Calculated properties

When CaZnSb2 (C2/m) is calculated with DFT-LDA, the calculated E_LUMO − E_HOMO is 0.000 eV.

We ran HSE on a neutral Sn-on-Ge antisite (next to 1 Ge and 3 Sn) in Sn7Ge5Si4 (P1) (32-atom cell) and found that its calculated E_LUMO − E_HOMO is 0.090 eV.

We ran HISS on a neutral missing Ga atom (V_Ga) in Ga₂BiSbO₈ (Cmmm, orthorhombic) (periodic cell with 48 atoms) and found that its calculated E_LUMO − E_HOMO is 1.224 eV, its total spin magnetic moment of the cell is 3 Bohr magnetons and its highest spin moment of any atom is 0.851 Bohr magnetons.

When a neutral F interstitial (Fᵢ) in CsSc₂F₇ (cesium scandium fluoride) (Cmmm, orthorhombic) (periodic cell with 30 atoms) is calculated with DD-r2SCANH, the calculated E_LUMO − E_HOMO is 6.966 eV, the total spin magnetic moment of the cell is 1 Bohr magnetons and the highest spin moment of any atom is 0.493 Bohr magnetons.

When a neutral missing Se atom (V_Se) in W₂MoSe₂Te₄ (P6̄m2, hexagonal) (periodic cell with 36 atoms) is calculated with HSE (remark: doubtful: the moment doesn't fit the electron count, so bands are partly filled on this k-mesh), the calculated E_LUMO − E_HOMO is 0.000 eV, the total spin magnetic moment of the cell is 1 Bohr magnetons and the highest spin moment of any atom is 0.457 Bohr magnetons.

We ran HISS on substitutional Zn on the Co site (Zn_Co) in Mg₂CrCo₃S₈ (magnesium chromium cobalt sulfide) (R3̄m, rhombohedral) (1 out of 6) (remark: not the ground state) and found that its calculated E_LUMO − E_HOMO is 0.000 eV, its total spin magnetic moment of the cell is 5 Bohr magnetons and its highest spin moment of any atom is 2.934 Bohr magnetons.

We ran r²SCAN on a neutral missing Zn atom (V_Zn) in CoZnSnO₄ (cobalt zinc tin oxide) (Imma, orthorhombic) (periodic cell with 28 atoms) (remark: doubtful) and found that its calculated E_LUMO − E_HOMO is 0.052 eV.

When N substituting for O (site 5 of 6) in Cd3InGaO6 (R3m) (16.7% N) is calculated with MN15-L, the calculated E_LUMO − E_HOMO is 0.000 eV.

When substitutional Al on the Si site (Al_Si) (site 4 of 4) in HfSi₂C₃ (P3m1, trigonal) (6.25% Al-doped) is calculated with HSE12s, the calculated E_LUMO − E_HOMO is 0.000 eV.

When substitutional B on the Hg site (B_Hg) in tiemannite (mercury selenide) (12.5% B-doped) is calculated with DFT-LDA, the calculated E_LUMO − E_HOMO is 0.000 eV.

We ran GGA-PBEsol on a neutral In-on-Al antisite (site 1 of 2) in In3Al2Sb5 (Cm) (30-atom cell) and found that its calculated E_LUMO − E_HOMO is 0.199 eV.

We ran HSE on substitutional Co on the Si site (Co_Si) in indium disilicate (In₂Si₂O₇) (Fd3̄m, cubic) (1 out of 8) and found that its calculated E_LUMO − E_HOMO is 2.506 eV, its total spin magnetic moment of the cell is 1 Bohr magnetons and its highest spin moment of any atom is 1.083 Bohr magnetons.